Calculated properties

compound  functional  remark  result
tetragonal TiAl<sub>3</sub> (001) grown on orthorhombic BaTiO<sub>3</sub> (010)  r2SCAN+rVV10  -  minimum distance across the interface d<sub>min</sub> 1.83 Å; interface dipole barrier 0.65 eV
Mo<sub>2</sub>N on a ZnO (0001) substrate  r2SCAN  -  interface energy E<sub>int</sub> 0.42 J/m2
α-Pt<sub>2</sub>Si (101) grown on orthorhombic CrB (010)  r2SCAN+rVV10  -  interfacial work of separation 3.56 J/m2; minimum distance across the interface d<sub>min</sub> 2.21 Å; contact potential difference 0.76 eV
F-43m ZnS(110) on Fd-3m La2Zr2O7(110)  r2SCAN+rVV10  -  interfacial work of separation 0.77 J/m2; minimum distance across the interface d<sub>min</sub> 1.97 Å; interface dipole barrier 1.63 eV
In<sub>0.3125</sub>Al<sub>0.6875</sub>As<sub>0.375</sub>Sb<sub>0.625</sub>/In<sub>0.125</sub>Al<sub>0.6875</sub>Ga<sub>0.1875</sub>Sb interface on GaSb(001)  HSE06+SOC  -  electron barrier from the first layer into the second layer 0.211 eV; hole barrier from the first layer into the second layer -0.237 eV; calculated bandgap of the first layer 1.292 eV; calculated bandgap of the second layer 1.266 eV
fcc Al (110) grown on triclinic Te<sub>3</sub>SeO<sub>8</sub> (001)  r2SCAN+rVV10  -  minimum distance across the interface d<sub>min</sub> 1.78 Å; interface dipole barrier 0.69 eV
cubic TiNiSn (110)/tetragonal PbTiO<sub>3</sub> (100) junction  r2SCAN+rVV10 with HSE06 band edges  -  hole barrier from the film into the substrate 2.05 eV; electron barrier from the substrate into the film -0.21 eV
Ag0.5K0.5NbO3/KNb0.5Ta0.5O3 interface on KNb0.5Ta0.5O3(001)  a dielectric-dependent hybrid+SOC  -  hole barrier from the first layer into the second layer 0.343 eV; calculated bandgap of the first layer 2.712 eV; calculated bandgap of the second layer 3.288 eV
chalcopyrite CuAlTe<sub>2</sub> (110) grown on tetragonal CuGaTe<sub>2</sub> (110), coincidence cell 3  r2SCAN+rVV10  -  interfacial work of separation 0.36 J/m2; closest atomic contact across the interface 2.32 Å; interface dipole potential step 0.03 eV
trigonal SiO<sub>2</sub> (10-10) grown on cubic RuAl (110)  r2SCAN+rVV10  this method missed its lab check  bulk-crystal DC dielectric constant of the film material in the thickness direction 4.51; bulk electronic dielectric constant of the film material normal to the interface 2.43
Ag (111) in contact with ζ-Fe2N-structured V<sub>2</sub>C (111)  r2SCAN+rVV10  -  interfacial work of separation 2.36 J/m2; work of adhesion W<sub>ad</sub> (at most 2γ_metal) 2.36 J/m2; wetting angle 25 degrees; interfacial separation 1.66 Å
hexagonal TaSi<sub>2</sub> (10-11) deposited on tetragonal InGaSb<sub>2</sub> (100) [zincblende (110)]  r2SCAN+rVV10 with HSE06 band edges  this method failed a lab check: a barrier's change between two metals on one substrate  n-SBH -0.16 eV; p-SBH 0.28 eV
amorphous P0.9Ti0.1O2.45 on Ge7Sn  dielectric-dependent PBE0  a learned potential made the glass; this method failed its lab check  calculated E<sub>g</sub> of the dielectric 7.476 eV
orthorhombic Ru<sub>2</sub>Si (100) grown on rhombohedral SbI<sub>3</sub> (01-12)  r2SCAN+rVV10  this method failed a lab check: work of separation  interfacial work of separation 2.25 J/m2
rhombohedral PdCoO<sub>2</sub> (01-12) deposited on cubic ScF<sub>3</sub> (110)  r2SCAN+rVV10 with HSE06 band edges  this method failed a lab check: a barrier's change between two metals on one substrate  n-SBH 3.20 eV; p-SBH 5.59 eV
tetragonal Sr<sub>4</sub>P<sub>2</sub>O (001) grown on cubic MgTe<sub>2</sub> (100)  r2SCAN+rVV10  -  interfacial work of separation 1.49 J/m2; minimum distance across the interface d<sub>min</sub> 2.52 Å; interface dipole barrier -1.12 eV